Calculated properties

| Crystal | System | Method | Remark | Result |
|---|---|---|---|---|
| cyclo[CH2CHCHCHCHCH]* → C6H6* + H* on Rh(111) | - | RPBE//rev-vdW-DF2 | - | transition-state energy relative to the adsorbed reactant 0.44 eV |
| surface reaction HCHO_ads → HCO_ads + H_ads on single-crystal Mo(111) | - | RPBE//rev-vdW-DF2 | - | transition-state energy relative to the adsorbed reactant 0.57 eV; ETS − E(gas-phase reactant) -0.92 eV |
| surface reaction CCHCHO_ads → CCHCO_ads + H_ads on single-crystal Cu(111) | - | rev-vdW-DF2 | this method missed its lab check | transition-state energy relative to the adsorbed reactant 1.15 eV |
| the reaction CH3C(CH3)OH* → CH3C(CH2)OH* + H* on Ru(0001) | - | optB88-vdW//rev-vdW-DF2 | the same calculation in rev-vdW-DF2 missed its lab check | transition-state energy relative to the adsorbed reactant 0.56 eV |
| cyclo[C(CHC)CHCHCHCH]* → cyclo[C(CHC)CCHCHCH]* + H* on Ir(111) | - | r2SCAN+rVV10//rev-vdW-DF2 | the same calculation in rev-vdW-DF2 missed its lab check | transition-state energy relative to the adsorbed reactant 1.11 eV |
| N atom transfer from adsorbed CCN to the Si-terminated NbSi2(10-12) surface, leaving C2* | - | RPBE//rev-vdW-DF2 | the surface itself rearranges | transition-state energy relative to the adsorbed reactant 1.13 eV |
| Al(N(CH3)2)Cl* → AlCl* + N(CH3)2* on the Al/Ni-terminated NiAl(110) surface | - | optB88-vdW//rev-vdW-DF2 | the same calculation in rev-vdW-DF2 missed its lab check | transition-state energy relative to the adsorbed reactant 1.05 eV |
| reaction cyclo[CH2CH2CH2CHCH]* → cyclo[CH2CH2CHCHCH]* + H* on Si-terminated C49-TiSi2(021) (axes a < c < b) | - | rev-vdW-DF2 | this method missed its lab check | transition-state energy relative to the adsorbed reactant 1.26 eV; ETS − E(gas-phase reactant) 0.01 eV |
| surface reaction CH3NHC* → CH3NC* + H* on the Ni-terminated δ-Ni2Si(100) surface (axes b < a < c) | - | RPBE//rev-vdW-DF2 | - | transition-state energy relative to the adsorbed reactant 0.91 eV |
| MoSi2(10-11) surface reaction CH3CHCH* → CH2CHCH* + H* (hexagonal crystal structure, Si-terminated slab) | - | optB88-vdW//rev-vdW-DF2 | the same calculation in rev-vdW-DF2 missed its lab check | transition-state energy relative to the adsorbed reactant 1.20 eV |
| reaction Al(CH3CH(CH2)CH3)(Me-amd)* → Al(Me-amd)* + CH3CH(CH2)CH3* on Al-terminated RuAl(100) | Me-amd: N,N'-dimethylacetamidinate | optB88-vdW//rev-vdW-DF2 | the same calculation in rev-vdW-DF2 missed its lab check; the barrier may be far too high, as the path may not begin at the reactant's lowest pose | transition-state energy relative to the adsorbed reactant 1.34 eV |
| splitting of surface-bound Ta(CH3OH)(NH) into surface-bound Ta(NH) and CH3OH on the nitrogen-terminated (10-11) face of the epsilon phase of TaN | - | optB88-vdW//rev-vdW-DF2 | the same calculation in rev-vdW-DF2 missed its lab check | transition-state energy relative to the adsorbed reactant 1.15 eV |